Within r²SCAN+rVV10, the band of the C-H stretch of CH2 bonded to C and N (the lower in wavenumber of 2 such; 3 modes per cell) at the reacting site after the step O-H* + Hf(NEt2)4 → O-Hf(NEt2)3* + HNEt2 on α-cristobalite SiO2(101) with 4.9 single silanols per nm² (1.6 nm² cell) (remark: such values missed their lab check in r2SCAN+rVV10; the product may have lower forms) is found to have an intensity-weighted mean harmonic frequency of 2927 cm^-1, an anharmonicity-corrected wavenumber (Morse model) of 2791 cm^-1 and a harmonic freq. (deuterated, H → D) of 2136 cm^-1.